compound & space group & case & functional & remark & result \\
\hline
wurtzite Ga$_{0.75}$Sc$_{0.25}$N doped with 12.5% B on the cation sites & - & cell and ions relaxed to zero stress, single Ga$_{30}$Sc$_{12}$B$_{6}$N$_{48}$ SQS cell & DFT (LDA) & not checked against measurements & cell length a 3.203 Å; unit-cell dimension along the c axis 4.971 Å \\
the gas-phase ion-pair formation e⁻ + GeMe2F → GeMeF⁺ + CH3⁻ + e⁻ & - & - & r2SCAN-D4//ωB97X-D3(BJ) & not checked against measurements & 0 K thermochemical threshold energy 10.65 eV \\
(110) face of tungsten with a half monolayer of atomic oxygen adsorbed in threefold hollow positions (2×1 periodicity) & - & inhibitor layer of (dimethylamino)trimethylsilane (bound by SiMe3(NMe2) → SiC3H9* + C2H6N*), simulation cell cross-section 1.70 nm² & optB88-vdW//r2SCAN+rVV10 & r2SCAN+rVV10 missed its lab check on layers' densities and losses; sensitive to the site & differential reaction energy per molecule between coverages of 0 and 0.6 nm⁻² -1.84 eV; differential reaction energy per molecule between coverages of 0.6 and 1.2 nm⁻² -1.62 eV; differential reaction energy per molecule between coverages of 1.2 and 1.8 nm⁻² -0.52 eV \\
carbon-bridged OSG (SiCOH) with bridging CH$_{2}$:O = 1:3 (model Si$_{32}$C$_{16}$O$_{48}$H$_{32}$) & - & reaction Si-O + HCl → Si-Cl + H-O of one molecule with one Si-O bond, one typical bond, r = 1.62 Å, θ(Si–O–Si) = 144°, nearest neighbors of attacked Si: 4 O, of leaving O: 2 Si & PBE0-D3(BJ) on r2SCAN+rVV10 geometries & not checked against measurements; the glass is a bond-switching model & pre-reaction complex (PRC) formation energy from the free gas molecule and the empty glass host -0.33 eV \\
amorphous In-Ga-Zn oxide (In:Ga:Zn = 5:1:6) & - & O atom (bonded to 2 In and 1 Zn; to 1 In, 1 Ga and 1 Zn without the defect; 2.05 Å from the defect) at an O vacancy holding one H (charge -1; as H on metal; the missing O was bonded to 1 In, 1 Ga and 1 Zn; nearest metals In at 1.7 Å, In at 2.0 Å, In at 2.3 Å, Zn at 2.3 Å and Zn at 3.7 Å) & HSE06 on r2SCAN geometries & such values missed their lab check; a learned potential made the glass; the structure isn't a minimum in HSE06; metals trap two of the electrons, and in HSE06 such forms are almost never as stable as charge +1 & C_Q (e²qQ/h) of ¹⁷O 3.96 MHz \\
Sc substituting for one Ru atom at a depth of 1.3 Å in Al-terminated RuAl(100) & - & - & rev-vdW-DF2 & - & h_Sc above the clean-surface top atomic plane -1.32 Å; Sc off-centering distance 0.06 Å; r(Sc–nearest Al) 2.72 Å; r(Sc–nearest Ru) 2.83 Å; Sc Bader charge 1.18 e; maximum host-atom displacement 0.24 Å \\
bare β-Mo2N(001) & - & - & rev-vdW-DF2 & - & work function 4.1 eV \\
amorphous oxide with a metal composition of In:Ga:Zn = 2:1:1 & - & O atom (bonded to 2 In and 1 Zn at 1.94 to 2.14 Å), undefected host, quenched structure no. 4 & LAK on r2SCAN geometries & such values missed their lab check; a learned potential made the glass & C_Q (e²qQ/h) of ¹⁷O 4.94 MHz \\
Cu(CF3C(O)CC(CF3)O)(hfac) adsorbed on Al-terminated θ-CuAl2(001) & - & hfac: hexafluoroacetylacetonate & rev-vdW-DF2 & - & longest C-C bond length in the adsorbate 1.53 Å; longest C-F bond length in the adsorbate 1.38 Å; d_Cu–C of the adsorbed species 2.02 Å \\
1:1 reaction of gaseous Co(CO)$_{4}$ and SiH$_{2}$I$_{2}$ yielding solid CoSi plus 4 CO and 2 HI in the gas phase & - & - & r2SCAN+rVV10//rev-vdW-DF2 & this method missed its lab check, putting depositions too far uphill & ΔE$_{rxn}$ (electronic) 2.66 eV; ΔG at 200 °C with each gas at 1 bar -0.01 eV; ΔG at 300 °C with each gas at 1 bar -0.51 eV; ΔG at 400 °C with each gas at 1 bar -1.00 eV \\
wurtzite AlN with Gd on 16.7% of the cation sites & - & (0001) film at -1% biaxial strain, one quasi-random Al40Gd8N48 cell & r2SCAN+rVV10 & - & mean Born effective charge of Al, ⊥ c 2.59 e; mean Z*$_{33}$ of Al (3 ∥ c) 2.70 e; mean Born effective charge of Gd, ⊥ c 3.24 e; mean Z*$_{33}$ of Gd (3 ∥ c) 3.40 e; mean Born effective charge of N, ⊥ c -2.70 e; mean Z*$_{33}$ of N (3 ∥ c) -2.82 e \\
gas-phase reaction HfCp2Cl2 + B(OH)(OSiH3)2 → Hf(OB(OSiH3)2)Cp2Cl + HCl & - & second reactant: a molecular model of boron's hydroxyl; surface modeled: silica & ωB97M-V//ωB97X-D3(BJ) & not checked against measurements & enthalpy barrier at 298 K with respect to the free reactants on the singlet potential energy surface 18.5 kJ mol⁻¹ \\
substitutional F at the O site in low-density amorphous InGaZnO$_{4}$ (ρ = 5.53 g/cm³) & - & nearest neighbors of the original O atom: Zn (1.82 Å), Ga (1.90 Å), In (2.21 Å), In (2.49 Å) & HISS & a learned potential made the glass; not checked against measurements; one site in one model; includes a lasting rearrangement of the glass & transition level (+/-) below E$_{c}$ -0.02 eV \\
reaction Ru(CH2CHCHCH2)(PhEt)(g) + 8 CH3OH(g) → Ru(s) + 8 CO(g) + 12 CH4(g) & - & PhEt: ethylbenzene & ωB97M-V with measured sublimation enthalpies & this method missed its lab check & heat of reaction at 298 K (ΔH) -4.12 eV \\
F2 adsorbed on hydroxylated rutile SnO2(110), with 4.7 terminal OH and 4.7 bridging OH per nm² & - & coverage 0.78 per nm², intact & rev-vdW-DF2//r2SCAN+rVV10 & not checked against measurements; depends on the slab's thickness; at best metastable, as a reacted form is lower in r2SCAN+rVV10 & adsorption energy E$_{ads}$ (negative = exothermic) -0.35 eV \\
conversion of adsorbed Ti(NH$_{2}$)F to adsorbed Ti(HF)(NH) on the N/Ti-terminated TiN(100) surface & - & - & optB88-vdW//rev-vdW-DF2 & the same calculation in rev-vdW-DF2 missed its lab check; probably too high; only an estimate, as no saddle converged; a reactant or product has no intact minimum & barrier height from the adsorbed reactant to the transition state 3.02 eV \\
transition state of the gas-phase ligand metathesis of Ti(CH$_{3}$)Cl$_{3}$ with AlH$_{3}$ yielding TiHCl$_{3}$ and AlH$_{2}$(CH$_{3}$) & - & step 1 of 2 on the singlet surface & ωB97X-D3(BJ) & - & r_Al–C (bond formed during the reaction) 2.78 Å; MBO of the Al–C bond that forms in the reaction 0.12 \\
indium arsenide (InAs) & P6$_{3}$mc & slip by 1/3[-12-10] on the (10-10) plane, cut through the narrow interlayer gap, 1.24 Å wide & LDA on r2SCAN geometries & not checked against measurements & unstable SFE with both in-plane and out-of-plane relaxation 1451 mJ/m² \\
β-Si$_{3}$N$_{4}$(0001) terminated with 6.0 NH$_{2}$ and 6.0 NH groups per nm² & - & reaction N-SiH2I* + NH2 → N-SiH2(NH2)* + I (ligand's substitution by a radical; following N-H* + SiH2I2 → N-SiH2I* + HI; the grafted Si is bonded to one NH of the surface), slab area 1.50 nm² per cell & r2SCAN+rVV10 & - & computed E$_{gap}$ (thin slab, incl. surface states, before reaction) 3.86 eV; computed post-reaction bandgap of the thin slab with surface states included and any volatile product desorbed 3.77 eV \\
fluorosilicate glass (SiOF) with 7% F (modelled as Si36F8O68) & - & one triplet O2 molecule, at one cell's lowest site, centred 3.02 Å from the nearest atom of the undisturbed glass, closest contact O to F 3.02 Å, at rest & r2SCAN+rVV10 & the glass is a bond-switching model; the search can miss sites where the gas takes an electron or reacts & total Bader charge of the molecule -0.01 e; molecular spin population as a fraction of that of the isolated molecule 0.99; intramolecular bond length 1.225 Å; maximum host-atom displacement 0.03 Å; host strain energy 0.00 eV \\
hexafluoroacetylacetone (enol) adsorbed on hydroxylated wurtzite ZnO(10-10), with 3.0 terminal OH, 3.0 bridging OH and 3.0 H2O per nm² & - & not dissociated, surface concentration 0.75E14 cm-2 & r2SCAN+rVV10 & not checked against measurements; at best metastable, as a reacted form is lower in r2SCAN+rVV10 & adsorption energy E$_{ads}$ (negative = exothermic) -0.77 eV \\
hydrogenated amorphous silicon carbonitride (SiCN:H) with 39% H (modelled as Si36N22C28H54) & - & reaction Si-C + H2S → Si-SH + H-C of one molecule with one Si-C bond, at the bond with the lowest transition state found & PBE0-D3(BJ) on r2SCAN+rVV10 geometries & barely checked against measurements; the glass is a bond-switching model; probably about 0.2 eV too low, to judge by coupled cluster on molecules; a higher saddle may lie on the way & barrier to reaction from the molecule's energetically most favourable state beside the bond 1.12 eV \\
amorphous oxide with a metal composition of In:Ga:Zn = 2:1:2 & - & H atom (neighbours Ga at 1.60 Å (which has 3 O), Ga at 2.12 Å (4 O); nearest O at 2.48 and 2.58 Å) at interstitial H (charge -1; as H on metal; nearest metals Ga at 1.6 Å, Ga at 2.1 Å, Zn at 2.9 Å, Ga at 3.2 Å and Ga at 3.2 Å) & DFT-r2SCAN & such values missed their lab check, which had only other elements; a learned potential made the glass; usually not the lowest form at this charge & C_Q(²H) 0.077 MHz; EFG asymmetry parameter η 0.07 \\
intermetallic Al$_{3}$Sc(112) slab & - & L12 structure, unreconstructed, vicinal to (111), second lowest-energy edge termination in PBEsol at midway chemical potentials, whose least coordinated atom is Al with 7 neighbours, with 0.33 fewer Sc atoms per period than the crystal and its terraces would have & RPBE on rescaled PBEsol geometries & not checked against measurements & γ$_{surf}$ (chemical potentials midway between the pure elements' limits) 1.4 J m-2 \\